r2SCAN meta-GGA gives the (11-1) surface of La5Ni2 in C2/c (no spin) a surface energy of 0.8 J/m².

r2SCAN+U gives NiBF6 in P-1, triclinic a formation energy of -2.4 eV per atom.

r2SCAN+U gives copper(II) metasilicate (CuSiO3) in C2/c, monoclinic a density of 4.50 g/cm³ and an energy above competing phases of 83 meV/atom.

r2SCAN meta-GGA predicts that BaRu2O5 in P6_3mc, hexagonal has a density of 6.73 g/cm³, an energy above competing phases of 35 meV/atom and a cohesive energy of 5.30 eV/atom.

derived from AFQMC on cohesion (with the RPA's size correction) gives NaCl-type cadmium monosulfide a correlation contribution to the cohesive energy of 1.26 eV per atom.

r2SCAN+rVV10 gives CuTiSbS4 in Imma, orthorhombic a volume of 20 Å³ per atom.

HSE06 hybrid DFT gives LuBiMn2Si2O10 in C2, monoclinic a volume of 12 Å³ per atom.

r2SCAN+rVV10 gives Li2TlBi in P6_3/mmc, hexagonal a volume of 23 Å³ per atom.